| compound | space group | case | functional | remark | result |
|---|---|---|---|---|---|
| PtZn2Al | P63/mmc | - | DFT-HSE06 | - | average DOS within approximately ±0.2 eV of the Fermi level 0.183 states/eV per atom |
| WCrSi4C6 | P3m1 | - | DFT-PBEsol | - | V/N 11 Å3/atom |
| BaCeGe2 | Cmcm | - | DFT-HSE06 | - | calculated energy band gap 0.0 eV |
| CoNi2 | C2/m | -2% uniaxial strain along [010] | DFT-r2SCAN | - | calculated energy band gap 0.0 eV |
| Tl2HfBr5I | I4mm | - | DFT-HSE06 | - | strong-absorption edge at α = 10 × 10⁴ cm⁻¹ 3.888 eV; reflectance (589 nm) 14.59 %; real part of the complex refractive index at 589 nm 2.236; 589 nm extinction coefficient 0.000; real part of the complex refractive index at 193 nm 2.359; 193 nm extinction coefficient 1.226 |
| Cu2InSn | Pmmn | started as Pmmn | DFT-PBEsol | without LO-TO splitting | maximum zone-center phonon frequency (no LO-TO splitting) 241 1/cm |
| Ba2LaSbO6 | Fm-3m | on the lattice of Ba2DySbO6 | DFT-PBEsol | - | CBM effective mass 0.53 m₀ |
| CsKTeF6 | P312 | +2.4% shear strain between [0001] and [11-20] | HSE06+BSE | - | lowest direct exciton binding energy 2.194 eV; energy of the first bright exciton 3.227 eV; strong-absorption edge at α = 10 × 10⁴ cm⁻¹ 3.163 eV; reflectance (589 nm) 5.423 %; real part of the complex refractive index at 589 nm 1.607 |